Calculated properties

Sc3MgIn in Cmcm by r²SCAN => E_form -0.29 eV atom⁻¹